1. In2Te2S [Imm2]: AFQMC on the volume (against r²SCAN+rVV10) AFQMC volume correction -1.1 %
2. LiNbO2 [P63/mmc, hexagonal]: AFQMC on the volume (against r²SCAN) AFQMC volume correction -0.1 %
3. CsK2Sb [Fm-3m]: AFQMC on the volume (against r²SCAN+rVV10) AFQMC volume correction -0.1 %
4. RbScO2 [P63/mmc, hexagonal]: AFQMC on the volume (against r²SCAN) AFQMC volume correction -0.8 %
5. CaY2Se2S2 [P2/m, monoclinic]: AFQMC on the volume (against r²SCAN) AFQMC volume correction -1.8 %
6. antiperovskite Sr3BiN: AFQMC on the volume (against r²SCAN) AFQMC volume correction -1.2 %
7. ScAl2CON [R-3m, rhombohedral]: AFQMC on the volume (against r²SCAN) AFQMC volume correction 0.5 %